First-principles data

1. an N vacancy near the interface of Si4O5N2 on Si(001), 3.4 Å into the amorphous Si4O5N2 from interface 1, at a site bonded to 3 Si: TASK (remark: one site in one model; the defect moves or rebonds away from this site; includes a wider rearrangement of the stack; the same calculation in HSE06 missed its lab check) effective Hubbard correlation energy U of the defect at charge 0 0.52 eV
2. InP (F-43m) with Bi on 6.25% of the P sites (1.2×10²¹ cm⁻³), periodic array of neutral dopants, at the undoped r2SCAN+rVV10 lattice, no spin-orbit coupling: TASK on r2SCAN geometries (remark: not checked against measurements) impurity potential seen by electrons 0.81 eV from EC at a crystal momentum transfer of 1.07 Å⁻¹ (rms matrix element × V_cell) 23 eV Å³
3. gas-phase EI fragmentation pathway C₂H₄ + e⁻ → C₂H₃ + H⁺ + 2e⁻, parent molecule: ethylene: B2GP-PLYP-D3(BJ)//ωB97X-D3(BJ) (remark: this method's mean absolute error is over its lab check's limit) 0 K thermochemical threshold energy 18.22 eV
4. SiF₄(ads) → SiF₃(ads) + F(ads) on the Ir(211) surface: optB88-vdW//rev-vdW-DF2 (remark: not checked against measurements) ΔE of reaction with adsorbates at infinite separation -0.14 eV